Mn2 Ni9 Pt1 (P4/mmm, no. 123) was studied in GGA-PBE, where its volume equals 11.7 Å³/atom. Within PBE+U, Ag1 O8 V5 (Pmna, no. 53) is found to have a lattice constant a of 6.231 Å, a lattice constant b of 6.221 Å and a lattice constant c of 8.565 Å.